Calculated properties

compound; space group; system; theory; remark; result
α-quartz silicon dioxide; P3_221; Al_Si defect, overall spin moment 1 μB when the defect charge is 0, 0 μB when it is -1; r2SCAN; -; "mass-weighted displacement ΔQ between the charge states (0/-1) 1.08 amu^½ Å; largest displacement of an atom between the charge states (0/-1) 0.06 Å"
bare TiN(100); -; ordered monolayer of the alkyne C10H18 (R-C≡CH → RCC* + ½ H2, R = octyl), 4.48 molecules per nm², 2 per cell; BEEF-vdW on rev-vdW-DF2 geometries; "this kind of calculation missed its lab check; such changes were mostly too negative"; change in work function on coating 0.83 eV
InGaZnO4 (amorphous, quench rate = 270 K/ps); -; "O atom (bonded to 1 In, 1 Ga and 2 Zn; 3.49 Å from the defect) at interstitial H (charge -1; as a hydroxyl; nearest metals Ga at 2.5 Å, In at 2.7 Å, Zn at 3.0 Å, In at 3.4 Å and In at 3.5 Å)"; r2SCAN; "such values missed their lab check; a learned potential made the glass; it may ionize in a larger cell; metals trap two of the electrons, and in HSE06 such forms are almost never as stable as charge +1; the sign means little, as η is near 1"; "quadrupole coupling C_Q of ¹⁷O -3.41 MHz; field-gradient asymmetry η 0.91"
monoclinic HfO2; P21/c; F on O's site next to N on O's site, in its lowest form at each charge; r2SCAN; "the pair may not be bound; the supercell may bias an open shell's anisotropy; not checked against measurements"; "slope of the formation energy with tensile biaxial strain in the (001) plane (charge +3, Fermi level at the valence band top) -34 meV/%; slope of the formation energy with tensile strain under uniaxial stress along [100] (charge +3, Fermi level at the valence band top) 49 meV/%"